Calculated properties

According to HSE, the (0001) face of hexagonal BABF (BaAl(BO3)F2) [#190] (AlBO3 termination above F, from the bulk band edges) has a CBM depth below vacuum of 0.7 eV.
According to r²SCAN+rVV10 with HSE06 band edges, an O vacancy defect (VO) in monoclinic TaOI2 [#12] has a (+/2+) defect level above the top of the valence band of 0.81 eV and a (+/2+) defect level below the bottom of the conduction band of 0.86 eV.
At the r²SCAN level, the (10-10) surface of Na3La9O3(BO3)8 [P-62m] (ending in half a plane of O over 2 La) shows a position of filled surface states above the valence band edge of 0.34 eV, a bulk CBM minus lowest unoccupied surface-state energy of 0.40 eV and a mean tensile surface stress (τ_11 + τ_22)/2 of -0.7 N/m.
At the r²SCAN level, the (100) surface of Ru2Zn3Sn2 [Pnma] (ending in ZnSn (out of RuZnSn2) over RuSn (out of RuZnSn2), Zn, RuZn, RuZn, Zn, RuZnSn2, RuZnSn2 and Zn) shows a WF of 4.4 eV.